Calculated properties

crystal  space group  theory  remark  formation energy [eV per atom]
In2PtSc  I4/mmm  r²SCAN+SOC  doubtful: it includes the strain energy of another functional's geometry  -0.7